InGaNAs (space group P3m1), Pb substituting for In, 1 in 9 by DFT-r2SCAN => substitution energy 1.33 eV
Cd$_2$GeAs$_4$ (space group Pnma), Cu at the Cd position, on 1 of 8 sublattice sites by r²SCAN+rVV10 (remark: doubtful: it includes the strain energy of another functional's geometry) => substitution energy 0.75 eV
AgBa$_2$LiP$_2$ (space group P-6m2), Cd at the Li position, on 1 of 4 sublattice sites by SOGGA => substitution energy 0.88 eV
B2 FeSi, Mo at the Fe position, on 1 of 16 sublattice sites by DFT-PBEsol => substitution energy 1.69 eV
SnNb$_6$Se$_8$ (space group P-3), Cl at the Se position (6-fold site), on 1 of 16 sublattice sites by BEEF-vdW (remark: doubtful: it includes the strain energy of another functional's geometry) => substitution energy 0.61 eV
L12 InAg$_3$, Bi at the In position, on 1 of 8 sublattice sites by r²SCAN+SOC (remark: doubtful) => substitution energy 0.78 eV
Sc$_4$AsSe$_3$ (space group I4/mmm), P at the As position, on 1 of 4 sublattice sites by DFT-r2SCAN => substitution energy -0.34 eV
Ge$_{11}$C (space group C2), Al at the Ge position (site 6 of 6), on 1 of 22 sublattice sites by DFT-PBEsol => substitution energy -0.14 eV
α-cristobalite SiO$_2$, Pb at the Si position, on 1 of 8 sublattice sites by DFT (LDA) (remark: doubtful: it includes the strain energy of another functional's geometry) => substitution energy 7.67 eV
VTi$_2$WC$_4$ (space group R-3m), Fe at the W position, on 1 of 4 sublattice sites by DFT-HSE06 => substitution energy 2.11 eV
HfO$_2$ (space group P4$_2$/nmc), Rh at the Hf position, on 1 of 8 sublattice sites by DFT-HSE06 => substitution energy 9.90 eV
MnSr$_2$Ge$_2$O$_7$ (space group P-42$_1$m), S at the O position (site 2 of 3), on 1 of 28 sublattice sites by DFT-r2SCAN => substitution energy 2.08 eV
Al$_5$BN$_3$As$_3$ (space group P3m1), Te at the As position (site 3 of 3), on 1 of 12 sublattice sites by r²SCAN+SOC => substitution energy 1.61 eV
RhMo$_3$Nb$_4$ (space group Pmmm), Sc at the Nb position (next to 4 Mo and 4 Rh), on 1 of 16 sublattice sites by r²SCAN+SOC (remark: doubtful: it includes the strain energy of another functional's geometry) => substitution energy -0.33 eV
Ni$_2$CoMoSi$_5$ (space group I-4m2), Ti at the Mo position, on 1 of 5 sublattice sites by DFT-r2SCAN => substitution energy -1.81 eV
CsSiTe$_3$ (space group Cc), Bi at the Si position (site 1 of 2), on 1 of 8 sublattice sites by DFT-PBEsol => substitution energy 0.95 eV
CuO (space group P4$_2$/mmc), Sn at the Cu position, on 1 of 16 sublattice sites by r²SCAN+rVV10 => substitution energy -0.29 eV
B13C2 (space group R-3m), Ga substituting for B (next to 5 B and 1 C), 1 in 52 by DFT-r2SCAN => substitution energy 2.43 eV
CaSeO$_3$ (space group P2$_1$/c), P at the O position (site 2 of 3), on 1 of 24 sublattice sites by vdW-DF-C09 (remark: doubtful: it includes the strain energy of another functional's geometry) => substitution energy 5.60 eV
GaCoMn$_2$ (space group F-43m), Pt at the Co position, on 1 of 8 sublattice sites by DFT-r2SCAN => substitution energy -1.40 eV
β-TaNO (space group P21/c), La substituting for Ta, 1 in 8 by DFT-PBEsol => substitution energy 2.72 eV
Ba4Ta2O9 (space group P63/m), Lu substituting for Ba (site 3 of 3), 1 in 8 by r²SCAN+D3(BJ) (remark: doubtful: it includes the strain energy of another functional's geometry) => substitution energy 0.52 eV
Bi$_2$FeGd$_6$ (space group P-62m), Sn at the Bi position, on 1 of 6 sublattice sites by DFT-PBEsol (remark: doubtful) => substitution energy 0.16 eV
minium (Pb$_3$O$_4$), Sb at the Pb position (6-fold site), on 1 of 12 sublattice sites by DFT-HSE06 (remark: doubtful: it includes the strain energy of another functional's geometry) => substitution energy -1.59 eV
fluorite PuO$_2$, Cl at the O position, on 1 of 16 sublattice sites by SevenNet-l3i5 (machine-learned potential) => substitution energy 3.53 eV
1T-PdTe$_2$, Cl at the Te position, on 1 of 36 sublattice sites by DFT-PBEsol => substitution energy -0.06 eV
GaRh$_2$LaGe (space group I4mm), Zn at the Ga position, on 1 of 5 sublattice sites by DFT-r2SCAN => substitution energy 0.77 eV
1T-TiSe$_2$ (space group P-3m1), Y at the Ti position, on 1 of 9 sublattice sites by r²SCAN+D3(BJ) => substitution energy -0.56 eV
Al$_3$CuPt$_2$ (space group P-4m2), Ga at the Al position (next to 4 Pt), on 1 of 12 sublattice sites by DFT-PBEsol => substitution energy 0.41 eV
In$_7$PAsSb$_5$ (space group P1), Bi at the Sb position (site 4 of 5), on 1 of 10 sublattice sites by DFT-PBEsol => substitution energy 0.32 eV
Pt$_6$LaGe$_3$Si (space group P-6m2), Al at the Pt position (11-fold site), on 1 of 18 sublattice sites by BEEF-vdW => substitution energy 0.76 eV
La$_8$As$_5$P (space group I-4), K at the La position (9-fold site), on 1 of 16 sublattice sites by MS0 (remark: doubtful: it includes the strain energy of another functional's geometry) => substitution energy 1.31 eV